{"compound": "WCrV", "space_group": "I4mm", "method": "HSE06", "θD^el [K]": 446.1}
{"compound": "Zr2Pt2GeSi", "space_group": "R3m", "method": "PBEsol", "θD^el [K]": 325.1}
{"compound": "KSeO2H", "space_group": "P21/m", "method": "r2SCAN", "θD^el [K]": 228.1}
{"compound": "In3Ga4PAs6", "space_group": "Cm", "method": "PET-OMat-S (machine-learned potential)", "θD^el [K]": 280.4}
{"compound": "Al5GaAs6", "space_group": "C222", "method": "PET-OMAD-S (machine-learned potential)", "θD^el [K]": 355.2}
{"compound": "In5N4P", "space_group": "R3m", "method": "PBEsol", "θD^el [K]": 321.2}
{"compound": "TiBaAsPS8", "space_group": "P3", "method": "PET-OMAD-S+D3(BJ) (machine-learned potential)", "θD^el [K]": 342.9}
{"compound": "MoIn2SbO8", "space_group": "Cmmm", "method": "PBEsol", "remark": "not the ground state", "θD^el [K]": 502.1}
{"compound": "CuCs4Br3", "space_group": "Cmmm", "method": "PET-MAD-S 1.6+D3(BJ) (machine-learned potential)", "θD^el [K]": 109.6}
{"compound": "ordered Mg0.25Hg0.75Se", "space_group": "Pm-3m", "method": "PET-OMat-S (machine-learned potential)", "θD^el [K]": 197.6}
{"compound": "Ir4P4TeSe3", "space_group": "R3", "method": "PBEsol", "θD^el [K]": 427.9}
{"compound": "ordered Ta0.5Nb0.5Pd5", "space_group": "C2/m", "method": "PBEsol", "θD^el [K]": 362.4}
{"compound": "Rh5Nb", "space_group": "Cmmm", "method": "HSE06", "θD^el [K]": 499.8}
{"compound": "TaS2F", "space_group": "Imma", "method": "PBEsol", "θD^el [K]": 361.5}
{"compound": "Cu2MgSe2", "space_group": "P-3m1", "method": "GAM", "θD^el [K]": 267.1}
{"compound": "HfNb2TaC4", "space_group": "Pmmm", "method": "PBEsol", "θD^el [K]": 653.4}
{"compound": "B2PN", "space_group": "P-4m2", "method": "HSE06", "θD^el [K]": 1352}
{"compound": "Ga2Ir", "space_group": "Immm", "method": "HSE06", "θD^el [K]": 394.5}
{"compound": "AgAlTe2", "space_group": "P-4m2", "method": "PBEsol", "θD^el [K]": 187.2}
{"compound": "SnLa2Te", "space_group": "R-3m", "method": "PBEsol", "θD^el [K]": 202.4}
{"compound": "HfSc2In", "space_group": "P4/mmm", "method": "PBEsol", "θD^el [K]": 301.2}
{"compound": "ScAl2Si", "space_group": "Cmcm", "method": "PBEsol", "θD^el [K]": 536.9}
{"compound": "CdCa2SeO6", "space_group": "R-3", "method": "PBEsol", "θD^el [K]": 415.4}
{"compound": "Cd2CsRbAs2", "space_group": "P-3m1", "method": "HSE06", "θD^el [K]": 194.1}